## Ta2Mo13 in P-1, neutral Ta-on-Mo antisite (site 1 of 7), 30-atom cell, Mo-rich
r2SCAN results
E_form: 0.0 eV

## Cd₆S₅Se in R3, neutral sulfur interstitial (Sᵢ), 24-atom host supercell, chemical potentials taken from the elemental phases
PBEsol results
E_form: 1.3 eV